Calculated properties

Crystal & System & Theory & Remark & ⁶⁷Zn NQCC (C_Q) [MHz] \\
\hline
amorphous InGaZnO4 of low density (5.53 g/cm³) & Zn atom (bonded to 4 O; 3.61 Å from the defect) at interstitial H (charge +1; as a hydroxyl; nearest metals In at 2.6 Å, In at 2.6 Å, In at 2.7 Å, Ga at 2.8 Å and Ga at 2.8 Å) & HSE06 on r²SCAN geometries & such values missed their lab check; a learned potential made the glass; includes a lasting rearrangement of the glass & 32.1 \\